Calculated properties

[DFT (PBEsol)] RbTlCdSe₂(010) (No. 12), 6.6 Å slab: calculated min. direct gap = 1.643 eV